Simulation summary

| Compound | Space group | Functional | Energy of formation [eV/atom] | experiment |
|---|---|---|---|---|
| V3SCl7 | P3m1 | r2SCAN+rVV10 | -1.61 | - |
| rocksalt ZrB | - | DFT (r2SCAN) | -0.44 | - |
| Na2MgTl | #216 | DFT (r2SCAN) | -0.10 | - |
| ScNiGe | #62 | DFT (r2SCAN) | -0.85 | - |
| CaY | #166 | optB86b-vdW | 0.05 | - |
| Pd3Ag5 | #65 | r2SCAN+rVV10 | -0.07 | - |
| Th2CoC | #63 | DFT (r2SCAN) | -0.29 | - |
| Na3RuH7 | #136 | hybrid DFT (HSE06) | -0.34 | - |
| defect chalcopyrite ZnGa2S4 | - | r2SCANh | -0.93 | - |
| Ca2LaAgF8 | #123 | DFT (r2SCAN) | -3.78 | - |
| Ba2YTaO6 | #87 | r2SCAN0 | -3.52 | - |
| SrMg3GeN4 | #8 | DFT (r2SCAN) | -0.83 | - |
| La3FeO6 | Cmc21 | r2SCAN+U+rVV10 | -3.29 | - |
| SrAs2S4 | #1 | r2SCAN+rVV10 | -0.79 | - |
| Na5AgI4 | #139 | r2SCAN+rVV10 | -1.08 | - |
| Al2CS | #122 | DFT (r2SCAN) | -0.72 | - |
| Pr3Cu4Sn4 | #71 | DFT (r2SCAN) | -0.58 | - |
| Cu2ZnSiS4 | Pmn21 | DFT (r2SCAN) | -0.68 | - |
| Li2MgTiO4 | #119 | DFT (r2SCAN) | -2.87 | - |
| Cs2Bi2O5 | Imma | hybrid DFT (HSE06) | -1.03 | - |
| Tb2Co2Tl | #65 | DFT (r2SCAN) | -0.30 | - |
| scheelite-type NaNdW2O8 | #82 | hybrid DFT (HSE06) | -2.54 | - |
| ordered CdSe0.5S0.5 | #156 | DFT (r2SCAN) | -0.78 | - |
| NbTe5 | #63 | r2SCAN+D4 | -0.26 | - |
| Ca2MnSbO6 | #11 | r2SCAN+U | -2.53 | - |
| orthorhombic BiTaO4 | - | r2SCAN+rVV10 | -2.48 | - |
| CaPdGe | #62 | DFT (r2SCAN) | -0.81 | - |
| rock-salt SnSb | Fm-3m | DFT (r2SCAN) | 0.02 | - |
| zincblende MgS | - | DFT (r2SCAN) | -1.65 | MgS (Fm-3m): formation enthalpy -84.39 kcal/mol (298 K) |
| Ag6Si2O7 | #13 | hybrid DFT (HSE06) | -1.18 | - |
| low-pressure Mg3BN3 | - | hybrid DFT (HSE06) | -0.90 | - |
| ThCr2Si2-type BaPd2As2 | I4/mmm | DFT (r2SCAN) | -0.83 | - |